When tetragonal ordered Zr₀.₅Ti₀.₅S₂ (P4/nbm, #125) (started as Pban) is calculated with PBE, the structural energy difference relative to the P4/nbm form is 0.000 meV/atom.
We ran SCAN on orthorhombic ordered Hf₀.₅Zr₀.₅O₂ (Pban, #50) (remark: doubtful: it includes the strain energy of another functional's geometry) and found that its structural energy difference relative to the P4/nbm form is -21.39 meV/atom.